{"compound": "D03 Fe3Ga", "space_group": "Fm-3m", "method": "PET-OMat-S (machine-learned potential)", "ΔEf [eV per atom]": -0.08}
{"compound": "rhombohedral ZnHgSeTe", "space_group": "R3m", "method": "PBEsol", "ΔEf [eV per atom]": -0.29}
{"compound": "cubic HfSe2", "space_group": "Fm-3m", "method": "PET-MAD-S 1.6 (machine-learned potential)", "remark": "doubtful: it includes the strain energy of another functional's geometry", "ΔEf [eV per atom]": -1.12}
{"compound": "trigonal SnPtSe4", "space_group": "P-3m1", "method": "LDA", "remark": "doubtful: it relaxed to a cell whose proportions differ from the given one's by over 8%", "ΔEf [eV per atom]": -0.35}
{"compound": "orthorhombic Na4BaGdSi8", "space_group": "Ima2", "method": "PBE+U", "ΔEf [eV per atom]": -0.10}
{"compound": "Li4PbSe2I2", "space_group": "P4/mmm", "method": "PBE+D3", "ΔEf [eV per atom]": -1.10}
{"compound": "monoclinic MgCdZn4O6", "space_group": "Cm", "method": "PBE", "ΔEf [eV per atom]": -1.57}
{"compound": "monoclinic VMoSi4", "space_group": "C2/m", "method": "SCAN", "remark": "doubtful: it includes the strain energy of another functional's geometry", "ΔEf [eV per atom]": -0.41}
{"compound": "hexagonal RbSn2AsBr2", "space_group": "P-6m2", "method": "PBEsol", "ΔEf [eV per atom]": -0.77}
{"compound": "orthorhombic Sc3TaO7", "space_group": "C2221", "method": "MACE-MPA-0 (machine-learned potential)", "ΔEf [eV per atom]": -3.43}
{"compound": "tetragonal Cs2KCrF7", "space_group": "P4/mbm", "method": "PBE+U", "ΔEf [eV per atom]": -2.94}
{"compound": "VNb2TaO8", "space_group": "P2/m", "method": "BLYP", "remark": "doubtful: it includes the strain energy of another functional's geometry", "ΔEf [eV per atom]": -2.74}
{"compound": "cubic HfTi3Se8", "space_group": "P-43m", "method": "PBE", "remark": "doubtful: it includes the strain energy of another functional's geometry", "ΔEf [eV per atom]": -0.86}
{"compound": "Ga8N5P3", "space_group": "P3m1", "method": "LDA", "remark": "doubtful: it includes the strain energy of another functional's geometry", "ΔEf [eV per atom]": -0.35}
{"compound": "rhombohedral W2Si3C5", "space_group": "R3m", "method": "PBE", "remark": "doubtful: it includes the strain energy of another functional's geometry", "ΔEf [eV per atom]": 0.10}
{"compound": "trigonal ZrVS2Te2", "space_group": "P3m1", "method": "PBE+D3(BJ)", "ΔEf [eV per atom]": -0.84}
{"compound": "trigonal In2AlP3", "space_group": "P-3m1", "method": "PET-OMat-S (machine-learned potential)", "ΔEf [eV per atom]": -0.09}
{"compound": "orthorhombic GeTaCSn", "space_group": "Pmm2", "method": "PET-OMat-S (machine-learned potential)", "remark": "doubtful: it relaxed to a cell whose proportions differ from the given one's by over 8%", "ΔEf [eV per atom]": 0.52}
{"compound": "Sc3AlN4", "space_group": "Pm-3m", "method": "RPBE", "ΔEf [eV per atom]": -1.43}
{"compound": "orthorhombic Ag3Pb3AuSb", "space_group": "Pmm2", "method": "PET-OMAD-S (machine-learned potential)", "ΔEf [eV per atom]": 0.08}
{"compound": "monoclinic In7P5As2", "space_group": "C2", "system": "C2 ordering, 43% unlike pairs", "method": "PET-OMAD-S (machine-learned potential)", "ΔEf [eV per atom]": -0.20}
{"compound": "orthorhombic Nb2GeS", "space_group": "Imm2", "method": "PBEsol", "ΔEf [eV per atom]": -0.77}
{"compound": "TaWS4", "space_group": "P-6m2", "method": "SCAN", "remark": "doubtful: it includes the strain energy of another functional's geometry", "ΔEf [eV per atom]": -1.00}
{"compound": "CuZnCr4O8", "space_group": "I-4m2", "method": "PBEsol", "ΔEf [eV per atom]": -1.78}